DFT results

In experiments on Hf0.5Ti0.5O2 (Pbcn), the density is 7.21 g/cm³.
Task: estimate the PBEsol result for ordered Hf₀.₅Ti₀.₅O₂ [P4/nbm, No. 125].
Answer: unit cell dimension a 5.028 Å, lattice constant c 4.854 Å, density ρ 7.859 g/cm^3, avg. NN distance rNN 1.916 Å, distance from titanium to the closest atom in its first coordination shell 1.865 Å and longest Ti bond length in the first coordination shell 1.865 Å

Task: estimate the PBE result for HfPtPd2Ge2 [P2/m].
Answer: density of states within about 0.4 eV of the Fermi energy 0.558 states/eV per atom